Computed values

## rhombohedral Mn3Co3Sb2 (space group R-3m)
DFT-r2SCAN results
maximum magnetic moment on an individual atom: 3.97 μB
J_s: 1.34 T
unsigned degree of spin polarisation at E_F: 5 %
E(lowest non-FM order) − E(FM): 9 meV per magnetic atom

## monoclinic KCoMnF7 (space group C2/c)
r²SCAN+U results
magnetic moment per atom: 0.00 μB/atom

## tetragonal KTcO2F (space group I41/amd)
a study of an altermagnet's splitting in HSE06 (with r²SCAN+rVV10's k-mesh correction) results
mean altermagnetic spin-splitting energy calculated with the HSE06 hybrid functional: 0.061 eV

## KNO3 (space group Pmmn)
DFT-PBE results
E_f: -0.98 eV atom⁻¹
experiment: KNO3 (Pnma): formation enthalpy -493 kJ/mol (298 K)